Simulation summary

With DFT-r2SCAN, we obtain for the (11-1) face of gallium antimonate in P2₁/c an ionisation energy of 8.11 eV.
With r2SCAN+rVV10, we obtain for ordered InGe₁.₅Si₀.₅S in P3m1 a mean atomic volume of 24.2 Å3/atom.
Calculations on MoO₁₂W₅ in P2₁2₁2₁ with r2SCAN+U yield a mean atomic volume of 10.9 Å3/atom.
Calculations on BeWO4 in I41/amd (temperature: 300) with Boltzmann equation in r2SCAN yield a r2SCAN direction-averaged lattice thermal conductivity κL at room temperature of 22.7 W m⁻¹ K⁻¹, a lowest principal lattice thermal conductivity at room temperature from the phonon Boltzmann equation with r2SCAN force constants of 20.06 W m⁻¹ K⁻¹, a ratio of κL in the most conductive direction to that in the least conductive at room temperature (Boltzmann transport, r²SCAN) of 1.19, a r2SCAN Boltzmann-equation mean phonon linewidth relative to frequency at room temperature of 1.24 % and a coherence fraction κC/(κP + κC) at room temperature from r2SCAN BTE calculations of 2.39 %.
With DFT-r2SCAN, we obtain for tungsten diboride in Pmmn a magnetic moment of 0.00 μ_B/atom.
Calculations on GaN₄PSi in R-3 with first-order quasi-harmonic phonons in HSE06 (with r2SCAN's k-mesh correction) yield a highest directional linear thermal expansivity at room temperature calculated with HSE06 of 2.4 ppm/K and a magnitude of the HSE06 coefficient of thermal expansion along the axis of greatest expansion or contraction at room temperature of 2.4 ppm/K.
Calculations on BiLaO₆Pt in P312 (temperature: 300) with Boltzmann equation in PET-MAD, on a structure that the potential relaxed and DFT didn't yield a mean lattice thermal conductivity κL at room temperature (BTE, machine learning potential) of 5.59 W m⁻¹ K⁻¹, a largest principal value of the lattice thermal conductivity tensor at room temperature (machine learning interatomic potential, phonon BTE) of 6.11 W m⁻¹ K⁻¹, a min. principal κL (300 K, BTE, MLIP) of 4.56 W m⁻¹ K⁻¹, a κL,max/κL,min at room temperature (MLIP, BTE) of 1.34, an average lattice thermal conductivity without isotope scattering at room temperature from the Boltzmann transport equation with a machine-learned interatomic potential of 5.60 W m⁻¹ K⁻¹ and an average phonon linewidth-to-frequency ratio at room temperature from the Boltzmann transport equation with a machine-learned interatomic potential of 1.20 %.
With r2SCAN+rVV10, we obtain for BiSbTe₂Y₂ in P4/nmm a calculated VBM–CBM gap of 0.00 eV.
Calculations on GeNi₇O₁₂ in R3 with r2SCAN+U yield a G of 108 GPa and a modulus of elasticity of 277 GPa.
Calculations on Fe9Te8 in Fm-3m with DFT-r2SCAN yield a mean atomic volume of 23.4 Å3/atom.
With Meep, on PBEsol with the gap of HSE06, we obtain for O₂SbTl in Pbcm (gap: HSE06, wavelength: 248, period: 100, width: 30, height: 150) a 248 nm extinction ratio as a wire-grid polarizer of 39.7 dB and a wire-grid transmission for the passed polarisation at 248 nm of 42 %.
Measurements on AgCs2F4 (phase not stated) find an optical gap of 2.2 eV (optical absorption). Calculations on AgCs₂F₄ in Cmce with DFT-HSE06 yield a calculated VBM–CBM gap of 2.42 eV.